{"compound": "Li2AuTl", "space_group": "F-43m", "system": "197Au Mössbauer spectrum", "method": "r2SCAN", "quadrupole splitting (Au) [mm/s]": 0.00}
{"compound": "HgBeTe2", "space_group": "I-42d", "method": "r2SCAN+rVV10", "electrons per atom (filled shells, Hg 5d)": 10, "band centre from the valence band top (filled shells, Hg 5d) [eV]": -6.95, "electrons per atom (filled shells, Te 5s)": 1.6, "band centre from the valence band top (filled shells, Te 5s) [eV]": -11.34, "electrons per atom (filled shells, Te 5p)": 4.5, "band centre from the valence band top (filled shells, Te 5p) [eV]": -2.61}
{"compound": "NaSrInCl6", "space_group": "P-31c", "method": "r2SCAN+rVV10", "quadrupole coupling size (Sr) [MHz]": 24.8, "highest NQR line (Sr) [MHz]": 4.13, "field gradient Vzz (In) [×10²¹ V/m²]": 0.26, "field gradient's asymmetry (In)": 0.00, "quadrupole coupling size (In) [MHz]": 4.85, "highest NQR line (In) [MHz]": 0.808}
{"compound": "Sc5HfZr2", "space_group": "Pbam", "method": "r2SCAN", "volume [Å³/atom]": 23.9}
{"compound": "Tl2CuCoF6", "space_group": "I4/mmm", "method": "r2SCAN+U", "electrons per atom (filled shells, Co 3d)": 7.1, "band centre from the valence band top (filled shells, Co 3d) [eV]": -2.91, "electrons per atom (filled shells, F 2p)": 5.7, "band centre from the valence band top (filled shells, F 2p) [eV]": -4.18}
{"compound": "Mg7Ga3", "space_group": "C2/m", "method": "r2SCAN", "energy of formation [eV/atom]": -0.10}
{"compound": "Sc4Ir3Al", "space_group": "P4/mmm", "method": "r2SCAN", "states at the Fermi level [per eV per atom]": 0.33}
{"compound": "CsCl-type YAu", "method": "r2SCAN", "elastic constant (C11) [GPa]": 140, "elastic constant (C12) [GPa]": 72.7, "elastic constant (C44) [GPa]": 35.4}
{"compound": "Co2PtTe6", "space_group": "P-31m", "method": "HSE06", "theoretical band gap [eV]": 0.00}
{"compound": "TiV3Zn2C2", "space_group": "P3m1", "method": "r2SCAN", "mean Bader charge (Ti) [e]": 1.43, "mean Bader charge (V) [e]": 1.21, "mean Bader charge (Zn) [e]": -0.64, "mean Bader charge (C) [e]": -1.89}
{"compound": "AgV2(P2O7)2", "space_group": "P-1", "method": "r2SCAN+U", "elastic constant (C44) [GPa]": 63.6, "elastic constant (C55) [GPa]": 59.5, "elastic constant (C66) [GPa]": 35.3, "elastic constant (C14) [GPa]": 15.0, "elastic constant (C15) [GPa]": 20.4, "elastic constant (C16) [GPa]": -8.2}
{"compound": "Al", "space_group": "R-3m", "method": "r2SCAN", "shear modulus [GPa]": 34.2, "Young's modulus [GPa]": 91.2, "Poisson ratio": 0.33, "density [g/cm³]": 2.80, "hydrostatic bulk modulus [GPa]": 90.1, "universal anisotropy index": 0.35, "lab value": "Al (Fm-3m): Young's modulus 68.9 GPa (wire), Poisson's ratio 0.33 (>99.5% pure), bulk modulus 77 GPa (approximate value); Al (fcc, Fm-3m): shear modulus 26.5 GPa (polycrystal); Al (phase not stated): density 2.7 g/cm³ (4.2 K, 99.7% purity)"}